We ran TPSS on AlBP2 (space group R3m) (-0.8% uniaxial strain along [0001]) and found that its calculated minimum direct band gap is 1.634 eV.